Simulation summary

Crystal; System; Theory; Remark; Relative energy (polar Pca2_1 film = 0) [meV per formula unit]
Ga-substituted m-phase Hf0.5Zr0.5O2 (P21/c) with a Ga cation fraction of 6.25% and a compensating O-vacancy fraction of 1.56%; Hf15Zr15Ga2O63 SQS supercell, one configuration, matched to the polar phase's (111) plane at +2% biaxial strain, own lowest-energy orientation; HSE06 on r2SCAN+rVV10 geometries; not checked against measurements; 5.8
HfO2 with the tetragonal P42/nmc structure; epitaxially strained to the (011) plane of the polar phase at -1% biaxial strain, in its own lowest-energy orientation; DFT (PBEsol); "the same calculation in r2SCAN+rVV10 missed its lab check; the tetragonal cell is distorted, and is tetragonal only on average"; 57.2